Computed values

The Ga–Si complex (Ga_Zr–Si_Zr) in monoclinic ZrO₂ in P2₁/c, no. 14 (charge 0, spin 1/2, about C1 symmetry, nucleus: O with 4 Zr at 2.15 to 2.36 Å, 2.51 Å from the atom with the most spin) was studied in r2SCAN on HSE06 geometries (remark: a lower, rearranged state exists), where its quadrupolar coupling constant χ of oxygen-17 equals -0.88 MHz and its spin density integrated over the atom's Voronoi cell equals 0.043 electrons.
Within HSE06, Ta on Hf's site next to Y on Hf's site in monoclinic HfO2 in P21/c (charge -1, spin 1/2, about C1 symmetry, nucleus: O with 3 Hf at 2.11 to 2.28 Å and 1 Ta at 2.21 Å, 2.21 Å from the atom with the most spin) (remark: the sign means little, as η is near 1) is found to have a quadrupolar coupling constant χ of oxygen-17 of -1.13 MHz and an asymmetry parameter η of 1.
Within r2SCAN on HSE06 geometries, Cl on O's site next to Ge on Al's site in alpha-Al2O3 in R-3c (charge +1, spin 1/2, about C1 symmetry, nucleus: O with 3 Al at 1.86 to 1.97 Å and 1 Ge at 2.21 Å, 2.21 Å from the atom with the most spin) (remark: this charge is never the stable one; the sign means little, as η is near 1) is found to have a quadrupolar coupling constant χ of oxygen-17 of -1.95 MHz.